DFT results

- trigonal Ge₂SiSn in P3m1, trigonal, (112̄0) facet, H-capped slab of thickness 8.2 Å: DFT-LDA electron affinity 3.59 eV
- hexagonal Mo₃N₄Ti in P6₃/mmc, hexagonal, neutral titanium vacancy defect, cell size N_atoms = 32: DFT (PBEsol) mean outward shift of the defect site's first shell of neighbours 0.037 Å, largest shift of a host atom 0.088 Å
- monoclinic AlGaSb₂ in Cm, monoclinic, (010) facet, 5.5 Å slab: DFT (PBE) surface energy 0.16 J/m2
- rhombohedral Cd₃Hg₂S₃Se₂ in R3m, rhombohedral, (112̄0) facet, 8.6 Å slab: r2SCAN+D3(BJ)-ATM computed band gap 1.44 eV
- tetragonal CuHf₂Pt in P4/mmm, tetragonal, (110) facet, 7.0 Å slab: DFT (PBE) surface energy 1.64 J/m2
- PbSnSTe in R3m, Bi substituting for Te, 1 in 7: DFT (PBE) lattice constant a 4.382 Å, lattice constant c 21.58 Å, mean distance from the doped site to its 6 nearest neighbours 3.172 Å, change in volume per atom -2.002 %
- trigonal Bi₃GeSbSe₇ in P3m1, trigonal, neutral germanium on the selenium site (site 7 of 7), 36-atom cell, chemical potentials of the pure elements: DFT (PBE) (remark: doubtful: it includes the strain energy of another functional's geometry) formation energy 2.07 eV
- hexagonal GaMnPt in P6₃/mmc, hexagonal, titanium incorporated on the manganese sublattice, 16.7% Ti doping: DFT-LDA lattice constant a 4.272 Å, lattice constant c 5.260 Å, mean distance from the doped site to its 14 nearest neighbours 2.778 Å, change in volume per atom 0.949 %
- trigonal MoSe₂Te₂W in P3m1, trigonal, neutral tungsten vacancy defect (site 1 of 2), cell size N_atoms = 36: rev-vdW-DF2 computed gap between filled and empty levels 0.000 eV
- CrSb₂Ti, (101̄0) slab, roughly 14 angstroms thick: DFT-LDA work function 4.92 eV
- rhombohedral CGe₂Si in R3m, rhombohedral, (112̄0) facet, 5.3 Å slab: DFT (PBE) (remark: doubtful) density of states within about 0.2 eV of the Fermi level 0.141 states/eV per atom
- Fe6Sn2GeSi3 in P-6m2: DFT (PBEsol) volume 13.9 Å³/atom